HgRhF6 (R-3): theory against experiment

### Lattice constant a
| source | value | notes |
|---|---|---|
| expt. | 5.133 Å | LiSbF6 type |
| DFT-r2SCAN | 5.147 Å | calculated |